Simulation summary

α-quartz GeO2 (space group P3121), Y on Ge's site, charge 0, spin 1/2, about C1 symmetry, nucleus: Ge with 4 O at 1.74 Å, 3.69 Å from the atom with the most spin
functional: r2SCAN on HSE06 geometries
remark: a lower, rearranged state exists; the isotropic part lacks core polarization
a_iso(⁷³Ge): 0.84 MHz
anisotropic ⁷³Ge hyperfine coupling constant b (A∥ = a + 2b): -0.06 MHz

zinc-blende SiGe, substitutional zinc impurity at the silicon site (Zn(Si)), an ordered alloy, charge 0, spin 1, about C3v symmetry, nucleus: Ge with 3 Si at 2.37 to 2.40 Å and 1 Zn at 2.46 Å, with the most spin, mean of 3 alike
functional: HSE06
remark: probably depends on the cell's size; the isotropic part lacks core polarization
a_iso(⁷³Ge): -11.4 MHz
anisotropic ⁷³Ge hyperfine coupling constant b (A∥ = a + 2b): -4.84 MHz

corundum (alumina), germanium–nitrogen complex (Ge(Al)–N(O)), charge +1, spin 1/2, about C1 symmetry, nucleus: Ge with 1 N at 1.85 Å and 5 O at 1.85 to 1.99 Å, part of the defect, 1.85 Å from the atom with the most spin
functional: r2SCAN on HSE06 geometries
remark: the isotropic part lacks core polarization
a_iso(⁷³Ge): 18.3 MHz
anisotropic ⁷³Ge hyperfine coupling constant b (A∥ = a + 2b): 0.39 MHz

diamond-cubic Ge (space group Fd-3m), S on Ge's site next to a vacancy of Ge, at the measured lattice, charge -1, spin 1/2, about Cs symmetry, nucleus: Ge with 4 Ge at 2.45 to 2.46 Å, 4.33 Å from the atom with the most spin, mean of 2 alike
functional: PBEsol on HSE06 geometries
remark: probably depends on the cell's size; sensitive to the k-mesh; the isotropic part lacks core polarization
a_iso(⁷³Ge): -3.63 MHz
anisotropic ⁷³Ge hyperfine coupling constant b (A∥ = a + 2b): -0.91 MHz